* bare W(110), surface W atom (bonded to H and 10 W, and to C of the adsorbate; 0.1 Å above the adsorbate-free surface's top heavy atom) beside intact adsorbed SiMe3(NHSiMe3), coverage 0.88 per nm²: r2SCAN+rVV10 (remark: at best metastable, as a reacted form is lower) d_W-H 2.19 angstrom, shortest W–W bond length 2.72 angstrom, d$_{max}$(W–W) 3.17 angstrom, W–C bond length to the adsorbate 2.65 angstrom
* rutile SnO2 [P42/mnm], B on Sn's site, in the growth that favours it most, with chemical potentials relative to the elements of -4.7 eV for B and -3.41 eV for Sn: r2SCAN with HSE06 band edges (remark: not checked against measurements) ΔE$_{f}$(q = +3) with the Fermi energy at the VBM 1.86 eV, ΔE$_{f}$(q = +2) with the Fermi energy at the VBM 2.28 eV, ΔE$_{f}$(q = +1) with the Fermi energy at the VBM 3.95 eV, ΔE$_{f}$(q = -1) with the Fermi energy at the VBM 6.05 eV